DFT results

[r2SCAN] SiN2 (Pa-3) (remark: without LO-TO splitting): highest Γ-point phonon frequency = 1019 1/cm
[r2SCAN] LiO2 (lithium superoxide) (Pbca) (remark: without LO-TO splitting): highest Γ-point phonon frequency = 1233 1/cm
[r2SCAN] Na2MnCr2Se6 (C2/m) (remark: without LO-TO splitting): highest Γ-point phonon frequency = 286 1/cm
[r2SCAN+U+rVV10] MnF5 (Pnma) (remark: has imaginary modes; without LO-TO splitting): highest Γ-point phonon frequency = 773 1/cm
[r2SCAN] TlScS2 (P63/mmc) (remark: without LO-TO splitting): highest Γ-point phonon frequency = 367 1/cm
[r2SCAN+U] orthorhombic chromium molybdate (remark: without LO-TO splitting): highest Γ-point phonon frequency = 1008 1/cm
[r2SCAN] Fe3GaGe2 (P6/mmm) (remark: without LO-TO splitting): highest Γ-point phonon frequency = 315 1/cm
[r2SCAN] Al2CO (aluminum monoxycarbide) (I-42d) (remark: without LO-TO splitting): highest Γ-point phonon frequency = 827 1/cm
[r2SCAN] CaRu2As2 (I4/mmm) (remark: without LO-TO splitting): highest Γ-point phonon frequency = 279 1/cm
[r2SCAN+U] KMo5O13 (P21) (remark: without LO-TO splitting): highest Γ-point phonon frequency = 860 1/cm
[r2SCAN+rVV10] Sr4GeP4 (P42/nmc) (remark: without LO-TO splitting): highest Γ-point phonon frequency = 334 1/cm
[r2SCAN+rVV10] BaBi2Se4 (Cmcm) (remark: has imaginary modes; without LO-TO splitting): highest Γ-point phonon frequency = 186 1/cm
[r2SCAN+rVV10] NiPtS4 (P2/m) (remark: without LO-TO splitting): highest Γ-point phonon frequency = 370 1/cm
[r2SCAN] PtRhF6 (P-1) (remark: without LO-TO splitting): highest Γ-point phonon frequency = 547 1/cm
[r2SCAN] PbHo2S4 (Pnma) (remark: without LO-TO splitting): highest Γ-point phonon frequency = 336 1/cm
[r2SCAN+U] Ti2V2O7 (P1) (remark: without LO-TO splitting): highest Γ-point phonon frequency = 777 1/cm
[r2SCAN+rVV10] CuInZrTeSe2 (Cmcm) (remark: has imaginary modes; without LO-TO splitting): highest Γ-point phonon frequency = 223 1/cm
[r2SCAN] BaAg(CO3)2 (C2/c) (remark: without LO-TO splitting): highest Γ-point phonon frequency = 1529 1/cm
[r2SCAN+U] Ba2V3O9 (P21) (remark: without LO-TO splitting): highest Γ-point phonon frequency = 935 1/cm
[r2SCAN+U] RbFeMo2O8 (P-3m1) (remark: has imaginary modes; without LO-TO splitting): highest Γ-point phonon frequency = 984 1/cm
[r2SCAN] Cu2MnInS4 (I-42m) (remark: without LO-TO splitting): highest Γ-point phonon frequency = 339 1/cm
[r2SCAN+U+rVV10] FeC4O4·2H2O (R-3) (remark: without LO-TO splitting): highest Γ-point phonon frequency = 3398 1/cm
[r2SCAN] BaCaN4 (C2) (remark: without LO-TO splitting): highest Γ-point phonon frequency = 1535 1/cm
[r2SCAN] La2SF4 (P42/mnm) (remark: without LO-TO splitting): highest Γ-point phonon frequency = 388 1/cm